Simulation summary

## InOsO4 (P2_12_12)
HSE06 results
theoretical energy band gap: 1.5 eV